DFT results

MgCd3Se2Te2 [Cmm2] by r²SCAN => volume per atom 31.4 Å3/atom